Calculated properties

crystal; symmetry; system; method; remark; result
RuAl; Pm-3m; in tension along [100], other stresses relaxed; DFT-PBEsol; -; "σ_true at 1% tensile strain 2.24 GPa; σ_true at 2.5% tensile strain 5.42 GPa; σ_true at 5% tensile strain 10.2 GPa; σ_true at 7.5% tensile strain 14.5 GPa; σ_true at 10% tensile strain 18.1 GPa; σ_true at 12.5% tensile strain 21.2 GPa"
CoSi2; #225; C1 (fluorite) structure, fully relaxed tensile deformation in the [210] direction; DFT (r2SCAN); past the first instability in r2SCAN; "σ_true at 12.5% tensile strain 18.0 GPa; σ_true at 15% tensile strain 20.7 GPa; σ_true at 17.5% tensile strain 22.9 GPa; σ_true at 20% tensile strain 25.4 GPa; σ_true at 22.5% tensile strain 27.9 GPa; σ_true at 25% tensile strain 29.7 GPa"